According to r2SCAN molecular dynamics, the recoil ejection of F from the surface of F-substituted a-HfO2 that started with 6.7 OH per nm², with 3.3 F per nm² replacing OH (one trajectory with 9.932 eV imparted along the outward normal to F lying 1.93 Å below the uppermost atom and held to the surface by 2 F-Hf bonds, 1.19 nm² surface cell at 0 K) (remark: the fragment may still share charge with the slab where its flight was stopped; a learned potential made the glass) has a F restoring force (t = 5.42 fs) of 2.04 eV/Å, a F restoring force (t = 11.14 fs) of 3.35 eV/Å, a F restoring force (t = 16.38 fs) of 3.36 eV/Å, a F restoring force (t = 23.51 fs) of 2.48 eV/Å, a F restoring force (t = 31.67 fs) of 1.68 eV/Å and a F restoring force (t = 39.13 fs) of 1.29 eV/Å. According to r2SCAN molecular dynamics, the recoil ejection of F from the surface of initially clean asymmetric-dimer Ge(100)-p(2×2) with F added to a coverage of 4.7 × 10¹⁴ atoms/cm² (outermost F atom with 1 F-Ge bond to the surface, 5.18 eV recoil along the outward surface normal, 1.28 nm² cell, 0 K, single trajectory) has a F restoring force (t = 7.81 fs) of 3.43 eV/Å, a F restoring force (t = 17.49 fs) of 2.51 eV/Å, a F restoring force (t = 30.19 fs) of 1.19 eV/Å, a F restoring force (t = 43.3 fs) of 0.69 eV/Å and a F restoring force (t = 61.89 fs) of 0.34 eV/Å.